rhombohedral Ge2TeI2 (R-3m) | DFT-r2SCAN | electronic dielectric constant: 13.64
trigonal Li2SnF6 (P-31m) | DFT-HSE06 | electronic dielectric constant: 2.10 | lowest optical phonon frequency ω_opt(Γ): 173 1/cm | maximum phonon frequency ω_max at Γ (with NAC): 622 1/cm
orthorhombic KNaSe (Pnma) | DFT-r2SCAN | electronic dielectric constant: 3.63
trigonal BiSbSe2S (P3m1) | DFT-r2SCAN | electronic dielectric constant: 14.57
rhombohedral ScAlO3 (R3c) | DFT-r2SCAN | electronic dielectric constant: 3.90 | lowest optical phonon frequency ω_opt(Γ): 242 1/cm | maximum phonon frequency ω_max at Γ (with NAC): 803 1/cm | average frequency of the IR-active modes: 352 1/cm
tetragonal TlPaO4 (P-4m2) | DFT-PBEsol | electronic dielectric constant: 7.09 | lowest optical phonon frequency ω_opt(Γ): 55 1/cm | maximum phonon frequency ω_max at Γ (with NAC): 590 1/cm
rhombohedral LuOCl (R-3m) | DFT-r2SCAN | electronic dielectric constant: 3.43
FrMgF3 (Pm-3m) | DFT-HSE06 | electronic dielectric constant: 2.45 | lowest optical phonon frequency ω_opt(Γ): 138 1/cm | maximum phonon frequency ω_max at Γ (with NAC): 408 1/cm
rhombohedral CoAl3O6 (R3) | DFT-r2SCAN | electronic dielectric constant: 4.14 | lowest optical phonon frequency ω_opt(Γ): 312 1/cm | maximum phonon frequency ω_max at Γ (with NAC): 839 1/cm | average frequency of the IR-active modes: 490 1/cm
Sr2(S2O7)(SO4) (P1) | DFT-r2SCAN | electronic dielectric constant: 2.43
K2Be2O3 (P-1) | DFT-r2SCAN | electronic dielectric constant: 2.34 | min. optical phonon freq.: 77 1/cm | maximum phonon frequency ω_max at Γ (with NAC): 1257 1/cm | inverse effective dielectric constant (1/ε_∞ − 1/ε_0): 0.299
AlH3 (Pm-3m) | DFT-r2SCAN | electronic dielectric constant: 3.57 | lowest optical phonon frequency ω_opt(Γ): 575 1/cm | maximum phonon frequency ω_max at Γ (with NAC): 2124 1/cm